HSE06+D3(BJ) run on trigonal AuGa2Sb3As6 in No. 156 (remark: doubtful: it includes the strain energy of another functional's geometry) finished: formation energy = 0.1 eV per atom
GGA-PBEsol run on trigonal In5AlN3P3 in No. 156 finished: formation energy = -0.1 eV per atom
r²SCAN run on rhombohedral InBPAs in No. 160 finished: volume = 19 Å³ per atom
GGA-PBEsol run on orthorhombic In4SiS3 in No. 47 (remark: doubtful: it relaxed to a cell whose proportions differ from the given one's by over 8%) finished: density of states within about 0.4 eV of the Fermi level = 0.301 states/eV per atom, energy relative to the I4/mmm order = 7.705 meV/atom